TaNbC2 in C2/m (+0.8% uniaxial deformation along [001]) was studied in r2SCAN meta-GGA, where its DOS within ~0.2 eV of EF equals 0.338 states/eV per atom, its elastic strain energy equals 1.043 meV atom⁻¹ and its applied uniaxial stress (σ > 0 for tension) equals 3.796 GPa.

Within DFT (PBEsol), MoCo2 in Fd-3m ((001) biaxial strain, ε = +2.4%) is found to have a DOS within ~0.2 eV of EF of 1.616 states/eV per atom, a DOS spin polarization near EF of -29.13 %, a max. atomic spin moment ms of 0.751 μB and a half-trace of the in-plane stress tensor (compression negative) of 9.839 GPa.

ZrMo3C2N2 in P-3m1 ((11-20) biaxial strain, ε = +3%) was studied in DFT (PBEsol), where its DOS within ~0.2 eV of EF equals 0.353 states/eV per atom, its elastic strain energy equals 36.48 meV atom⁻¹ and its half-trace of the in-plane stress tensor (compression negative) equals 17.95 GPa.

Experiment gives unstrained TiCu (amorphous) a Young's modulus of 96.7 GPa (293 K). B2 TiCu in Pm-3m (lattice fixed to that of TiRu) was studied in DFT (PBE), where its DOS within ~0.2 eV of EF equals 0.770 states/eV per atom, its ⟨vF⟩ equals 3.057 10⁵ m/s, its DOS spin polarization near EF equals -4.97 %, its Voigt–Reuss–Hill shear modulus equals 44.86 GPa, its E_VRH equals 120.8 GPa and its elastic stiffness coefficient c11 equals 162.7 GPa.

Within optB88-vdW, TaNbN2 in P4/mmm (remark: doubtful) is found to have a DOS within ~0.2 eV of EF of 0.475 states/eV per atom and a ⟨vF⟩ of 7.689 10⁵ m/s.

Within DFT (PBE), PdAu2CdZn4 in R-3m is found to have a DOS within ~0.2 eV of EF of 0.262 states/eV per atom.

Within DFT-LDA, Mo3Ag in P2/m (+3% uniaxial deformation along [100]) is found to have a DOS within ~0.2 eV of EF of 0.749 states/eV per atom, an elastic strain energy of 4.963 meV atom⁻¹ and an applied uniaxial stress (σ > 0 for tension) of 2.964 GPa.

HfPt2Se6 in P-3m1 was studied in DFT-LDA, where its DOS within ~0.2 eV of EF equals 0.141 states/eV per atom.

Within MS2, FeIrMn2 in Fm-3m (+0.5% uniaxial deformation along [001]) is found to have a DOS within ~0.2 eV of EF of 0.597 states/eV per atom, a ⟨vF⟩ of 3.872 10⁵ m/s, a DOS spin polarization near EF of 83.77 % and a max. atomic spin moment ms of 3.245 μB.

Within DFT (PBEsol), delta-TaN in Fm-3m is found to have a DOS within ~0.2 eV of EF of 0.405 states/eV per atom and a ⟨vF⟩ of 9.904 10⁵ m/s.

IrAgCuIn in Pmmm (-1.5% biaxial strain in the (001) plane) was studied in r2SCAN meta-GGA, where its DOS within ~0.2 eV of EF equals 0.255 states/eV per atom, its ⟨vF⟩ equals 7.184 10⁵ m/s, its elastic strain energy equals 6.149 meV atom⁻¹ and its half-trace of the in-plane stress tensor (compression negative) equals -4.153 GPa.

Within r2SCAN meta-GGA, Ta3Ag in P2/m is found to have a DOS within ~0.2 eV of EF of 0.865 states/eV per atom and a ⟨vF⟩ of 3.773 10⁵ m/s.